formula & system & functional & remark & result \\
\hline
GeEt4 adsorbed on α-cristobalite SiO2(101) with 4.9 single silanols per nm² & coverage 0.61 per nm², intact & rev-vdW-DF2//r2SCAN+rVV10 & the same calculation in r2SCAN+rVV10 missed its lab check & ΔE$_{ads}$ (negative means binding) -0.53 eV \\
atomic F adsorbed on Mo(110) precovered with 6.2 O per nm² & 1.12 nm² cell & optB88-vdW//rev-vdW-DF2 & the same calculation in rev-vdW-DF2 missed its lab check on clean surfaces & binding energy to the surface (negative if bound) -5.16 eV; change in adsorption energy relative to the clean surface (positive = weaker binding) 0.02 eV \\
Pt(MeCp)Me3 adsorbed on Si(100)-(2×1), with one H on each dimer atom & coverage 0.85 per nm², intact & ωB97M-V//r2SCAN+rVV10 & not checked against measurements & ΔE$_{ads}$ (negative means binding) -0.65 eV \\
N adatom on Ru(0001) with 1 ML of fcc-site H & coverage 0.99 per nm² & vdW-DF2 & not checked against measurements; at best metastable, as a reacted form is lower in r2SCAN+rVV10; a bond of the surface opens & ΔE$_{ads}$ (negative means binding) -4.02 eV; E$_{ad}$ referenced to 0.5 N$_2$ 1.10 eV \\
N-precovered Ir(211) (3.7 N per nm²) with adsorbed HF & 1.09 nm² cell & RPBE//rev-vdW-DF2 & the same calculation in rev-vdW-DF2 missed its lab check on clean surfaces & binding energy to the surface (negative if bound) -0.03 eV; change in adsorption energy relative to the clean surface (positive = weaker binding) 0.00 eV \\
MeNH2 adsorbed on bare α-Al2O3(0001) & coverage 0.73 per nm², intact & RPBE-D3//r2SCAN+rVV10 & - & ΔE$_{ads}$ (negative means binding) -1.81 eV \\
GeH$_4$ on hydroxylated m-HfO$_2$($\bar{1}$11) (2.3 terminal OH, 2.3 bridging OH, 2.3 H$_2$O per nm²) & coverage 0.76 per nm², intact & ωB97M-V//r2SCAN+rVV10 & not checked against measurements & ΔE$_{ads}$ (negative means binding) -0.40 eV \\
N2 adsorbed on W(110), with half a layer of O in threefold hollows (2×1) & coverage 0.88 per nm², intact & rev-vdW-DF2 & not checked against measurements & ΔE$_{ads}$ (negative means binding) -0.33 eV \\
SF$_6$ adsorbed on hydroxylated m-ZrO$_2$($\bar{1}$11), 4.5 bridging OH nm⁻² & coverage 0.75 per nm², intact & r2SCAN+rVV10 & not checked against measurements & ΔE$_{ads}$ (negative means binding) -0.42 eV \\
tBuOH adsorbed on bare anatase TiO2(101) & coverage 0.86 per nm², intact & ωB97M-V//r2SCAN+rVV10 & - & ΔE$_{ads}$ (negative means binding) -1.32 eV \\
SiH(NMe2)3 adsorbed on TiN(111), with a full layer of O in the places of the next N, and H on one O in three & coverage 1.08 per nm², intact & r2SCAN+rVV10 & not checked against measurements; an idealized termination & ΔE$_{ads}$ (negative means binding) -1.13 eV \\
SiH3(NMe2) adsorbed on Ge(100)-(2×1), with one Cl on each dimer atom & coverage 0.78 per nm², intact & rev-vdW-DF2//r2SCAN+rVV10 & not checked against measurements; at best metastable, as a reacted form is lower in r2SCAN+rVV10 & ΔE$_{ads}$ (negative means binding) -0.33 eV \\